Simulation summary

Crystal, Symmetry, System, Functional, Remark, Result
gamma-Ag2WO4, "Fd-3m, #227", -, r²SCAN, -, volume 14.6 Å³ per atom
triclinic SrLa22ThOTe47, "P1, #1", (001) facet, r²SCAN, -, ΔE_H* (r2SCAN) 0.03 eV; NH2 adsorption energy using the regularized-restored SCAN (r²SCAN) functional -0.88 eV; atomic hydrogen adsorption energy minus NH2 adsorption energy from the r²SCAN meta-GGA 0.92 eV
orthorhombic BaNiO2, "Pnma, #62", -, r2SCAN+rVV10, -, mass density 6.17 g/cm^3; energy relative to the most stable decomposition products -66 meV per atom; E_coh 5.32 eV/atom
trigonal Hf12Al4C7, "P-3m1, #164", -, r²SCAN, -, shear modulus μ 114 GPa; Young's modulus 278 GPa
triclinic Ta5Ge6, "P-1, #2", nonmagnetic calculation, r²SCAN, -, volume 17.3 Å³ per atom
tetragonal BaSr3Te2Se2, "P4/nmm, #129", -, r2SCAN+rVV10, -, shear modulus μ 25 GPa; Young's modulus 61 GPa
Mg2Mo3O8, P63mc, -, r²SCAN, -, shear modulus μ 84 GPa; Young's modulus 217 GPa
Ti13Pt19N6, Pm-3m, -, r²SCAN, -, volume 13.6 Å³ per atom
orthorhombic LaYI2Cl4, "Amm2, #38", (103) facet, r²SCAN, -, surface energy γ 0.09 J/m^2
Pt4BeGe2Si, P21, (001) surface, GGA-PBEsol, -, surface energy γ 1.60 J/m^2
orthorhombic LuCoSi, "Pnma, #62", (101) facet, r²SCAN, "on (101), with the saddle 0.73 eV below the gas", dissociative adsorption barrier of gas-phase N2 (r2SCAN) 0.00 eV
orthorhombic Pd5Au4Al, "Cmmm, #65", -, GGA-PBEsol, -, total magnetic moment per atom 0.00 μB/atom